Calculated properties

r2SCAN+rVV10 predicts that the reaction O-H* + ZrI4 → O-ZrI3* + HI (first ligand exchange) on hydroxylated α-phase Al2O3(0001) at 15.3 bridging OH per nm² (1.37 nm² supercell) has a H-I distance at the transition state (a bond that the reaction forms) of 1.79 Å, a Zr-O distance at the transition state (a bond that the reaction forms) of 2.05 Å, a O-H distance at the transition state (a bond that the reaction breaks) of 1.51 Å, a Zr-I distance at the transition state (a bond that the reaction breaks) of 3.65 Å and a lower bound on the transition state's imaginary frequency of 478 cm-1.